Computed values

NiO3Pt in R3c, no. 161, temperature: 300 by HSE -> relative contribution of four-phonon processes to the scattering of heat-carrying modes at 300 K, from the Boltzmann transport equation with HSE06 2.5 %, cutoff MFP giving half of the total lattice thermal conductivity at 300 K by the BTE with the HSE06 hybrid functional 235.0 nm
FeAlBP3O12 in P-3, temperature: 300 by HSE -> relative contribution of four-phonon processes to the scattering of heat-carrying modes at 300 K, from the Boltzmann transport equation with HSE06 16.5 %, cutoff MFP giving half of the total lattice thermal conductivity at 300 K by the BTE with the HSE06 hybrid functional 48.8 nm
melilite-type CoK2O7V2, temperature: 300 by HSE -> relative contribution of four-phonon processes to the scattering of heat-carrying modes at 300 K, from the Boltzmann transport equation with HSE06 25.0 %, cutoff MFP giving half of the total lattice thermal conductivity at 300 K by the BTE with the HSE06 hybrid functional 8.2 nm
BiNiO3 (bismuth nickelate) in P-1, no. 2, temperature: 300 by HSE -> relative contribution of four-phonon processes to the scattering of heat-carrying modes at 300 K, from the Boltzmann transport equation with HSE06 13.3 %, cutoff MFP giving half of the total lattice thermal conductivity at 300 K by the BTE with the HSE06 hybrid functional 34.3 nm
O4TaV in I4_1md, no. 109, temperature: 300 by HSE -> relative contribution of four-phonon processes to the scattering of heat-carrying modes at 300 K, from the Boltzmann transport equation with HSE06 5.3 %, cutoff MFP giving half of the total lattice thermal conductivity at 300 K by the BTE with the HSE06 hybrid functional 74.0 nm
AlF6Mo in R-3, no. 148, temperature: 300 by HSE -> relative contribution of four-phonon processes to the scattering of heat-carrying modes at 300 K, from the Boltzmann transport equation with HSE06 12.2 %, cutoff MFP giving half of the total lattice thermal conductivity at 300 K by the BTE with the HSE06 hybrid functional 15.8 nm